Computed values

CoCu3 in Pmmm, +1% biaxial strain in the (001) plane
functional: DFT-PBEsol
longest distance from Cu to its first shell of neighbours: 2.538 Å
strain normal to the (001) plane: -0.741 %

Ni2CuSn in Amm2
functional: DFT-PBE
longest distance from Cu to its first shell of neighbours: 2.876 Å

Ni4AuCuSn2 in Amm2, -0.5% uniaxial strain along [100]
functional: DFT-PBEsol
longest distance from Cu to its first shell of neighbours: 2.833 Å
mean transverse strain: 0.207 %

Cs3Cu8Se6 in C2/m, +1% biaxial strain in the (001) plane
functional: DFT-PBEsol
longest distance from Cu to its first shell of neighbours: 3.021 Å
strain normal to the (001) plane: -0.547 %

Ni3AgCu2Bi2 in Pmm2, -1.6% uniaxial strain along [010]
functional: DFT-PBE
longest distance from Cu to its first shell of neighbours: 2.933 Å
mean transverse strain: 0.718 %

NiAgCu2 in P2, +3% biaxial strain in the (001) plane
functional: DFT-PBEsol
longest distance from Cu to its first shell of neighbours: 2.775 Å
strain normal to the (001) plane: -2.247 %

NiCu3 in Pmmm, -2.4% biaxial strain in the (001) plane
functional: DFT-PBE
longest distance from Cu to its first shell of neighbours: 2.667 Å
strain normal to the (001) plane: 2.523 %

CuCrTiS4 in Imma, +0.5% biaxial strain in the (100) plane
functional: DFT-r2SCAN
longest distance from Cu to its first shell of neighbours: 2.265 Å
strain normal to the (100) plane: -0.396 %

RhCu in Cmmm, at 12 GPa
functional: DFT-r2SCAN
longest distance from Cu to its first shell of neighbours: 2.657 Å
change in volume: -4.988 %

AuCu2Sn3 in Cm, +0.75% biaxial strain in the (001) plane
functional: DFT-r2SCAN
longest distance from Cu to its first shell of neighbours: 2.871 Å
strain normal to the (001) plane: -0.741 %

AgCuS (silver copper sulfide) in Pnma, +0.5% uniaxial strain along [010]
functional: DFT-PBE
longest distance from Cu to its first shell of neighbours: 2.339 Å
mean transverse strain: -0.193 %

BaCuF4 in Cmc21, -1% uniaxial strain along [100]
functional: DFT-PBEsol
longest distance from Cu to its first shell of neighbours: 2.161 Å

AuCuSn8 in C222
functional: DFT-PBE
longest distance from Cu to its first shell of neighbours: 2.824 Å

Ag5CuSn2 in Pm, +1% uniaxial strain along [010]
functional: DFT-r2SCAN
longest distance from Cu to its first shell of neighbours: 3.073 Å
mean transverse strain: -0.392 %

Ni6AuCu2Sn3 in Immm, +1% biaxial strain in the (100) plane
functional: DFT-PBEsol
longest distance from Cu to its first shell of neighbours: 2.856 Å
strain normal to the (100) plane: -1.026 %

Ni2Cu3 in C2/m, -4.5% biaxial strain in the (001) plane
functional: DFT-r2SCAN
longest distance from Cu to its first shell of neighbours: 2.622 Å
strain normal to the (001) plane: 5.496 %

AgCuO in Cmme, +2.4% uniaxial strain along [001]
functional: DFT-PBE
longest distance from Cu to its first shell of neighbours: 1.829 Å

Cu2FeSnS4 in Fmm2, +3% biaxial strain in the (100) plane
functional: DFT (LDA)
longest distance from Cu to its first shell of neighbours: 2.278 Å
strain normal to the (100) plane: -2.918 %

Cu3TaAs2I2 in Cmm2, +1.5% biaxial strain in the (010) plane, other dimensions held
functional: DFT-PBEsol
remark: doubtful
longest distance from Cu to its first shell of neighbours: 3.112 Å

BaCuB2O5 in C2, +1.5% biaxial strain in the (001) plane
functional: DFT-PBE
longest distance from Cu to its first shell of neighbours: 1.973 Å
strain normal to the (001) plane: -1.941 %

CoNi2Cu3 in Pmmm, -2% uniaxial strain along [010]
functional: DFT-PBE
longest distance from Cu to its first shell of neighbours: 2.636 Å
mean transverse strain: 0.846 %

Cd2CuO3 in Immm, +0.5% biaxial strain in the (100) plane
functional: DFT-PBEsol
longest distance from Cu to its first shell of neighbours: 1.943 Å
strain normal to the (100) plane: -0.427 %

AuCuIn in Cmcm, -1% biaxial strain in the (001) plane
functional: DFT-PBE
longest distance from Cu to its first shell of neighbours: 2.859 Å
strain normal to the (001) plane: 1.063 %

Cu6AlGe in Pmm2, +1% biaxial strain in the (100) plane
functional: DFT-PBEsol
longest distance from Cu to its first shell of neighbours: 2.651 Å
strain normal to the (100) plane: -0.766 %